Computed values

Crystal	Case	Theory	Minimum interatomic distance between Ge of the adsorbed molecule and Cl of the substrate surface [Å]
Cl/Si(100)-(2×1) at one Cl per dimer atom	Ge2H6 adsorbed, A = 1.18 nm² per cell	r2SCAN+rVV10	3.70